Calculated properties

formula; space group; system; functional; remark; result
Pb2Si11C; Imm2; -; PET-OMat-S (machine-learned potential); -; "isotropic shear modulus μ (Hill approximation) 34.74 GPa; E_Hill 90.31 GPa; VRH Poisson's ratio 0.300; longitudinal wave speed c_L in a polycrystal 5.417 km/s; transverse wave speed c_T in a polycrystalline solid 2.896 km/s; Θ_D (elastic) 348.8 K"
BeHg3TeSe3; Cm; -; rMS-RPBEl; doubtful: it includes the strain energy of another functional's geometry; enthalpy of formation -0.2 eV per atom
TiMo2S2Se4; P3m1; -3% uniaxial strain along [1-100]; MS-B86bl; -; calculated band gap 0.0 eV
Cu2CoS3; Pmmn; -0.5% uniaxial strain along [001]; DFT-LDA; -; density of states N(E) averaged over approximately E_F ± 0.4 eV 0.691 states/eV per atom